binary-encounter-Bethe (BEB) theory on G0W0 levels//ωB97X-D3(BJ) predicts that gaseous AsMe2(NiPr2) (name: (diisopropylamino)dimethylarsine) (remark: not checked against measurements) has a total electron ionization cross section at 8 eV of 0.0352 Å², a total electron ionization cross section at 10 eV of 0.724 Å², a total electron ionization cross section at 12 eV of 1.72 Å², a total electron ionization cross section at 15 eV of 4.91 Å², a total electron ionization cross section at 20 eV of 12.1 Å² and a total electron ionization cross section at 30 eV of 22.3 Å².
binary-encounter-Bethe (BEB) theory on G0W0 levels//ωB97X-D3(BJ) predicts that gaseous Ag(N2) (name: (dinitrogen)silver) (remark: not checked against measurements) has a total electron ionization cross section at 8 eV of 0.213 Å², a total electron ionization cross section at 10 eV of 0.712 Å², a total electron ionization cross section at 12 eV of 1.11 Å², a total electron ionization cross section at 15 eV of 2.15 Å², a total electron ionization cross section at 20 eV of 3.86 Å² and a total electron ionization cross section at 30 eV of 6.36 Å².
binary-encounter-Bethe (BEB) theory on Hartree-Fock orbitals with an ωB97M-V threshold predicts that gaseous PH(NEtMe)2 (name: bis(ethylmethylamino)phosphine) (remark: not checked against measurements) has a total electron ionization cross section at 8 eV of 0.00269 Å², a total electron ionization cross section at 10 eV of 0.490 Å², a total electron ionization cross section at 12 eV of 1.37 Å², a total electron ionization cross section at 15 eV of 3.21 Å², a total electron ionization cross section at 20 eV of 8.23 Å² and a total electron ionization cross section at 30 eV of 16.0 Å².
binary-encounter-Bethe (BEB) theory on G0W0 levels//ωB97X-D3(BJ) predicts that gaseous WCp(CO)(NO) (name: carbonyl(cyclopentadienyl)(nitrosyl)tungsten) (remark: not checked against measurements; a ground state's spin is unsure) has a total electron ionization cross section at 8 eV of 0.259 Å², a total electron ionization cross section at 10 eV of 1.45 Å², a total electron ionization cross section at 12 eV of 3.01 Å², a total electron ionization cross section at 15 eV of 5.35 Å², a total electron ionization cross section at 20 eV of 10.3 Å² and a total electron ionization cross section at 30 eV of 17.5 Å².
binary-encounter-Bethe (BEB) theory on G0W0 levels//ωB97X-D3(BJ) gives gaseous ZrMeCl (name: chloro(methyl)zirconium) (remark: not checked against measurements; a ground state's spin is unsure) a total electron ionization cross section at 8 eV of 0.308 Å², a total electron ionization cross section at 10 eV of 1.01 Å², a total electron ionization cross section at 12 eV of 1.94 Å², a total electron ionization cross section at 15 eV of 4.03 Å², a total electron ionization cross section at 20 eV of 7.10 Å² and a total electron ionization cross section at 30 eV of 10.6 Å².
binary-encounter-Bethe (BEB) theory on Hartree-Fock orbitals with an ωB97M-V threshold predicts that gaseous Sn(MeCp)2 (name: bis(methylcyclopentadienyl)tin) (remark: not checked against measurements) has a total electron ionization cross section at 8 eV of 0.161 Å², a total electron ionization cross section at 10 eV of 1.80 Å², a total electron ionization cross section at 12 eV of 4.00 Å², a total electron ionization cross section at 15 eV of 7.12 Å², a total electron ionization cross section at 20 eV of 13.6 Å² and a total electron ionization cross section at 30 eV of 23.1 Å².
binary-encounter-Bethe (BEB) theory on G0W0 levels//ωB97X-D3(BJ) predicts that gaseous AlHMe (name: hydrido(methyl)aluminium) (remark: not checked against measurements) has a total electron ionization cross section at 8 eV of 0.0638 Å², a total electron ionization cross section at 10 eV of 0.482 Å², a total electron ionization cross section at 12 eV of 1.02 Å², a total electron ionization cross section at 15 eV of 2.08 Å², a total electron ionization cross section at 20 eV of 4.02 Å² and a total electron ionization cross section at 30 eV of 6.24 Å².
binary-encounter-Bethe (BEB) theory on G0W0 levels//ωB97X-D3(BJ) predicts that gaseous ZrF2(OH) (name: difluoro(hydroxo)zirconium) (remark: not checked against measurements) has a total electron ionization cross section at 8 eV of 0.0796 Å², a total electron ionization cross section at 10 eV of 0.373 Å², a total electron ionization cross section at 12 eV of 0.628 Å², a total electron ionization cross section at 15 eV of 1.21 Å², a total electron ionization cross section at 20 eV of 2.92 Å² and a total electron ionization cross section at 30 eV of 5.39 Å².